Computed values

TlAgAl$_{2}$F$_{8}$ [I4/mmm, No. 139] by SevenNet-l3i5 (machine-learned potential) (remark: doubtful: the cell and its end members may not have kept one structure) => energy of mixing from TlAlF4 and AgAlF4 in the P4/mmm structure 1.239 meV/atom